Within DFT-LDA, Sc-doped wurtzite AlN with Sc on 25% of cation sites ((0001)-oriented film at -2% biaxial strain, single Al<sub>36</sub>Sc<sub>12</sub>N<sub>48</sub> special quasirandom structure) (remark: the same calculation in r2SCAN+rVV10 missed its lab check) is found to have a k_t² of 10.3 %. Be/Sn co-substituted wurtzite GaN with cation-site fractions of 16.7% Be and 16.7% Sn (0 GPa, Ga<sub>32</sub>Be<sub>8</sub>Sn<sub>8</sub>N<sub>48</sub> quasirandom supercell, single configuration) was studied in r2SCAN+rVV10 (remark: not checked against measurements), where its k_t² equals 2.0 %. Within r2SCAN+rVV10, Y-doped wurtzite AlN with Y on 16.7% of cation sites ((0001)-oriented film at -3% biaxial strain, single Al<sub>40</sub>Y<sub>8</sub>N<sub>48</sub> special quasirandom structure) (remark: this method missed its lab check) is found to have a k_t² of 3.9 %. Hf/C co-substituted wurtzite AlN (2.08% of cation sites Hf, 2.08% of anion sites C) (0 GPa, Al<sub>47</sub>HfCN<sub>47</sub> quasirandom supercell, single configuration) was studied in r2SCAN+rVV10 (remark: this method missed its lab check), where its k_t² equals 8.3 %. B-doped wurtzite GaN with B on 4.17% of cation sites ((0001)-oriented film at +2% biaxial strain, single Ga<sub>46</sub>B<sub>2</sub>N<sub>48</sub> special quasirandom structure) was studied in r2SCAN meta-GGA (remark: not checked against measurements), where its k_t² equals 2.4 %. Y-doped wurtzite AlN with Y on 33.3% of cation sites ((0001)-oriented film at -2% biaxial strain, single Al<sub>32</sub>Y<sub>16</sub>N<sub>48</sub> special quasirandom structure) was studied in DFT-LDA (remark: the same calculation in r2SCAN+rVV10 missed its lab check), where its k_t² equals 10.1 %. Ca/Ti co-substituted wurtzite AlN with cation-site fractions of 8.33% Ca and 8.33% Ti ((0001)-oriented film at -1% biaxial strain, single Al<sub>40</sub>Ca<sub>4</sub>Ti<sub>4</sub>N<sub>48</sub> special quasirandom structure) was studied in r2SCAN meta-GGA (remark: the same calculation in r2SCAN+rVV10 missed its lab check), where its k_t² equals 5.8 %. wurtzite GaN with Sc on 41.7% of the cation sites ((0001) film at -2% biaxial strain, one quasi-random Ga28Sc20N48 cell) was studied in DFT-LDA (remark: not checked against measurements), where its k_t² equals 5.5 %. Al-substituted wurtzite ZnO (cation-site fraction 12.5%) with compensating cation vacancies (cation-site fraction 6.25%) (0 GPa, Zn<sub>39</sub>Al<sub>6</sub>O<sub>48</sub> quasirandom supercell, single configuration) was studied in r2SCAN+rVV10 (remark: not checked against measurements), where its k_t² equals 10.1 %. Within r2SCAN meta-GGA, charge-compensated wurtzite Ga<sub>0.75</sub>Sc<sub>0.25</sub>N with 2.08% of the cation sites and 2.08% of the N sites vacant (0 GPa, Ga<sub>35</sub>Sc<sub>12</sub>N<sub>47</sub> quasirandom supercell, single configuration) (remark: not checked against measurements) is found to have a k_t² of 5.7 %. wurtzite AlN with Mg on 16.7% of the cation sites and Hf on 16.7% of the cation sites ((0001) film at 0% biaxial strain, one quasi-random Al32Mg8Hf8N48 cell) was studied in r2SCAN+rVV10 (remark: this method missed its lab check), where its k_t² equals 18.6 %. Hf-substituted wurtzite Zn<sub>0.67</sub>Mg<sub>0.33</sub>O (cation-site fraction 4.17%) with compensating cation vacancies (cation-site fraction 4.17%) (0 GPa, Zn<sub>28</sub>Mg<sub>16</sub>Hf<sub>2</sub>O<sub>48</sub> quasirandom supercell, single configuration) was studied in r2SCAN meta-GGA (remark: not checked against measurements), where its k_t² equals 17.1 %.